{"compound": "Ti2Ag", "space_group": "I4/mmm", "system": "r2SCAN structure", "method": "LAK + Boltzmann transport with a constant mean free path", "remark": "the same calculation in r2SCAN missed its lab check", "Hall carrier concentration n_H at 295 K (from the magnitude of the mean R_H) [×10²² cm⁻³]": 5.15, "carrier Hall mobility normalised to a mean free path of 1 nm at 295 K [cm²/(V s)]": 0.807}
{"compound": "electron-impact cracking of SiF2(NiPr2) gas to SiF(NiPr2)⁺ + F + 2e⁻", "method": "B2GP-PLYP-D3(BJ)//ωB97X-D3(BJ)", "remark": "not checked against measurements", "thermodynamic threshold energy at 0 K [eV]": 12.84}
{"compound": "hexagonal YNiIn", "space_group": "P-62m, hexagonal", "system": "r2SCAN lattice parameters and atomic positions", "method": "GGA-PBEsol", "average Fermi velocity [×10⁵ m/s]": 3.83}
{"compound": "an isolated pair of neutral Pd and Os atoms", "system": "lowest electronic state found, head-on collision, by centre-of-mass energy", "method": "scalar-relativistic Hartree-Fock", "remark": "not checked against measurements", "minimum interatomic separation R_min in a collision at 300 eV [angstrom]": 0.963, "minimum interatomic separation R_min in a collision at 1000 eV [angstrom]": 0.733, "minimum interatomic separation R_min in a collision at 3000 eV [angstrom]": 0.539}
{"compound": "β-Si3N4", "system": "B on the Si site neighboring Hf on the Si site, charge 0, C1 but nearly Cs symmetry, local vibrational mode: the highest of 3, mostly of atoms other than the defect's B, in a phonon gap", "method": "PBEsol at r²SCAN's lattice", "remark": "its lab check passed, but had no case like this", "harmonic wavenumber [cm^-1]": 815}
{"compound": "HBr-modified wurtzite ZnO(10-10) (6.0 molecules/nm² adsorbed on the clean surface)", "system": "removal of one surface atom as ZnBr2(g), simulation cell with a 1.34 nm² cross-section parallel to the surface", "method": "HSE06//r²SCAN+rVV10", "remark": "not checked against measurements; a rebuilt layer, which a real surface needn't reach; an upper bound", "minimum removal energy over the sites sampled, any ligands coming from the surface [eV]": 0.76}
{"compound": "gaseous ZrCl3(NCO)", "system": "name: trichloro(isocyanato)zirconium", "method": "PBE0-D3(BJ)//ωB97X-D3(BJ)", "remark": "not checked against measurements", "vertical ionization potential [eV]": 11.12, "adiabatic ionization energy [eV]": 10.86, "vertical electron affinity [eV]": 1.10, "EA_ad [eV]": 1.61, "anion VDE [eV]": 2.32}
{"compound": "the gas-phase reaction Ni2Cl4 → 2 NiCl2", "method": "optB88-vdW//PBE0-D3(BJ)", "remark": "not checked against measurements; a ground state's spin is unsure", "enthalpy change of dissociation at 298 K [kJ/mol]": 98.1}